Formula, Theory, Remark, Result
amorphous Ge33S37Se30, r2SCAN with HSE06's shift, a learned potential made the glass, refractive index at 1550 nm 2.255
amorphous In0.55Zn0.45O1.275, r2SCAN+rVV10, a learned potential made the glass, harmonic heat capacity (100 K) 0.191 J/(g K); harmonic heat capacity (150 K) 0.272 J/(g K); harmonic heat capacity (200 K) 0.332 J/(g K); harmonic heat capacity (250 K) 0.375 J/(g K); harmonic heat capacity (300 K) 0.405 J/(g K); harmonic heat capacity (400 K) 0.441 J/(g K)